We ran DFT (PBE) on a neutral arsenic vacancy (VAs) in a sheet of arsenic(III) selenide (30-atom cell, As-rich) (remark: doubtful: it includes the strain energy of another functional's geometry) and found that its defect formation enthalpy ΔHf is 1.23 eV. We ran DFT (PBE) on a neutral silver vacancy (VAg) (site 1 of 2) in Ag3In (Cmmm) (under +0.5% of biaxial strain in the (110) plane, 32-atom cell, In-rich) (remark: doubtful: it includes the strain energy of another functional's geometry) and found that its defect formation enthalpy ΔHf is 0.33 eV. We ran DFT (PBEsol) on a neutral indium-on-lithium antisite defect (InLi) (next to 4 Ir and 4 Li) in Li2IrIn (F-43m) (32-atom cell, from the pure elements) and found that its defect formation enthalpy ΔHf is -0.55 eV. We ran DFT (PBEsol) on a neutral Fe vacancy in collapsed tetragonal CaFe2As2 (I4/mmm) (25-atom cell, from the pure elements) and found that its defect formation enthalpy ΔHf is 0.37 eV. We ran DFT (PBE) on a neutral B vacancy in TaWB2 (R-3m) (28-atom cell, from the pure elements) and found that its defect formation enthalpy ΔHf is 0.30 eV. We ran r2SCAN meta-GGA on a neutral silicon vacancy (VSi) (site 3 of 5) in GeSi3 (R3) (24-atom cell, Si-rich) (remark: doubtful: it includes the strain energy of another functional's geometry) and found that its defect formation enthalpy ΔHf is 4.07 eV. When a neutral oxygen vacancy (VO) (site 2 of 3) in ε-molybdic oxide (32-atom cell, O-rich) is calculated with r²SCAN+rVV10, the defect formation enthalpy ΔHf is 4.84 eV. When a neutral sulfur vacancy (VS) in a sheet of hafnium disulphide (36-atom cell, Hf-rich) is calculated with DFT (PBE), the defect formation enthalpy ΔHf is 0.96 eV. When a neutral Ge vacancy in beta-Ge3N4 (P63/m) (28-atom cell, Ge-rich) is calculated with DFT-LDA, the defect formation enthalpy ΔHf is 10.03 eV. We ran DFT-LDA on a neutral tin-on-lead antisite defect (SnPb) in a sheet of SnPbSSe (36-atom cell, from the pure elements) and found that its defect formation enthalpy ΔHf is 0.05 eV. We ran r2SCAN meta-GGA on a neutral N vacancy (site 3 of 6) in GaAlB4N6 (P3m1) (48-atom cell, from the pure elements) (remark: doubtful: it includes the strain energy of another functional's geometry) and found that its defect formation enthalpy ΔHf is 5.39 eV. When a neutral P vacancy (site 3 of 3) in NaGe3P3 (Pmc21) (28-atom cell, from the pure elements) is calculated with DFT (PBE) (remark: doubtful: the cell, or its vacuum, may be too small for this result), the defect formation enthalpy ΔHf is 1.84 eV. We ran AM05 on a neutral germanium interstitial (Ge_i) in Ge2BiSb3Te8 (Pm) (28-atom cell, from the pure elements) (remark: doubtful: it includes the strain energy of another functional's geometry) and found that its defect formation enthalpy ΔHf is 1.32 eV. When a neutral germanium vacancy (VGe) in WGeSi (I4mm) (27-atom cell, from the pure elements) is calculated with DFT (PBE) (remark: doubtful: it includes the strain energy of another functional's geometry), the defect formation enthalpy ΔHf is 1.60 eV. When a neutral Si vacancy (site 2 of 4) in TiNbSi4 (Amm2) (30-atom cell, from the pure elements) is calculated with DFT (PBE), the defect formation enthalpy ΔHf is -0.19 eV. We ran DFT (PBEsol) on a neutral oxygen vacancy (VO) (next to 3 Ga) in indium gallium zinc oxide (R3m) (28-atom cell, from the pure elements) and found that its defect formation enthalpy ΔHf is 4.25 eV. When a neutral sulfur vacancy (VS) (site 1 of 3) in TiSnS3Se (P3m1) (24-atom cell, from the pure elements) is calculated with PBE+D3(BJ), the defect formation enthalpy ΔHf is 2.49 eV. When a neutral gallium-on-arsenic antisite defect (GaAs) (site 3 of 4) in GaB5As6 (Pmm2) (24-atom cell, from the pure elements) is calculated with PET-OMat-S (machine-learned potential), the defect formation enthalpy ΔHf is 1.98 eV. We ran SevenNet-0 (machine-learned potential) on a neutral silver interstitial (Ag_i) in silver(I) carbonate (P2_1/m) (36-atom cell, from the pure elements) and found that its defect formation enthalpy ΔHf is 1.49 eV. When a neutral oxygen vacancy (VO) (5-fold site) in strontium titanium oxide (Amm2) (30-atom cell, from the pure elements) is calculated with DFT (PBE), the defect formation enthalpy ΔHf is 5.28 eV. When a neutral C vacancy in TaNb2CN2 (Immm) (30-atom cell, from the pure elements) is calculated with DFT (PBEsol), the defect formation enthalpy ΔHf is 0.52 eV. When a neutral phosphorus vacancy (VP) in Si3P4 (I-43d) (28-atom cell, Si-rich) is calculated with PBE+D3 (remark: doubtful: it includes the strain energy of another functional's geometry), the defect formation enthalpy ΔHf is 1.86 eV. When a neutral S vacancy (next to 2 Mo and 1 Ti) in TiMo2TaS8 (Pmm2) (24-atom cell, from the pure elements) is calculated with rev-vdW-DF2 (remark: doubtful: it includes the strain energy of another functional's geometry), the defect formation enthalpy ΔHf is 2.49 eV. We ran SevenNet-0 (machine-learned potential) on a neutral germanium-on-hafnium antisite defect (GeHf) (6-fold site) in HfGe2N4 (R3m) (28-atom cell, from the pure elements) and found that its defect formation enthalpy ΔHf is 3.86 eV.